Task: estimate the PBEsol (partly with r2SCAN force constants) + T-matrix and Boltzmann transport result for F_{C} in 4H-SiC [P6_3mc, #186] (4H polytype, hexagonal (h) C site, neutral, 1 unpaired electron, F relaxed off the site, averaged over directions) (remark: the same calculation in r2SCAN missed its lab check; leaves out scattering by the defect's spin or reorientation; may not be converged in the phonon mesh; from a small supercell, whose images affect the defect strongly; rough, as an atom is too loosely held to be harmonic).
Answer: defect density required to reduce the lattice thermal conductivity by 10% at 300 K 1.2e+18 per cm³ and defect density required to reduce the lattice thermal conductivity by 50% at 300 K 2.7e+19 per cm³

Task: estimate the PBEsol (partly with r2SCAN force constants) + T-matrix and Boltzmann transport result for aluminum vacancies in AlN (direction-averaged, defect charge -3, carrier-phonon scattering not included) (remark: the same calculation in r2SCAN missed its lab check on dopants that give free carriers; the defect's scattering is probably a little low; a lower structure may have been missed; this charge state may not be the stable one; rough, as a distortion around the defect is nearly unstable).
Answer: defect density required to reduce the lattice thermal conductivity by 10% at 300 K 4.2e+18 per cm³ and defect density required to reduce the lattice thermal conductivity by 50% at 300 K 5.5e+19 per cm³

Q: What does HSE06 (partly with r2SCAN force constants) + T-matrix and Boltzmann transport give for Zn_{Mg} in MgO (neutral charge state) (remark: the same calculation in r2SCAN missed its lab check)?
A: The defect density required to reduce the lattice thermal conductivity by 10% at 300 K is 5.5e+19 per cm³.